monoclinic ordered Zr0.5Ti0.5N (C2/m), (100) surface plane, 13.3 Å thick layer by GGA-PBE → mean density of states in a window of roughly ±0.2 eV centred on E_F 0.379 states/eV per atom
orthorhombic La2PtAu (Amm2), (010) surface plane, 7.9 Å thick layer by optB88-vdW → mean density of states in a window of roughly ±0.2 eV centred on E_F 0.762 states/eV per atom
Co2Au2In3Al3 (Pm) by LDA → mean density of states in a window of roughly ±0.4 eV centred on E_F 0.358 states/eV per atom
tetragonal NbC (I4/mmm), sulfur-for-carbon substitution, 25% S-doped, under +1.6% (001) epitaxial strain by GGA-PBEsol → mean density of states in a window of roughly ±0.4 eV centred on E_F 0.460 states/eV per atom
monoclinic InGaAl2N4 (Cm), neutral aluminum-on-gallium antisite defect, supercell of 32 atoms by HSE06@PBE → calculated largest energy gap near the Fermi level 3.008 eV, calculated highest occupied to lowest unoccupied eigenvalue gap 3.008 eV
cubic ordered CsBr0.5Cl0.5 (Fm-3m) by WC (remark: doubtful: it includes the strain energy of another functional's geometry) → mixing energy relative to CsBr and CsCl in the Pm-3m structure 7.760 meV/atom
cubic Ti (Fm-3m), substitutional scandium impurity, 1/27 substitution by GGA-PBEsol → mean density of states in a window of roughly ±0.4 eV centred on E_F 1.700 states/eV per atom
fcc Ru, (001) surface plane, 15.1 Å thick layer by GGA-PBE → mean density of states in a window of roughly ±0.2 eV centred on E_F 1.318 states/eV per atom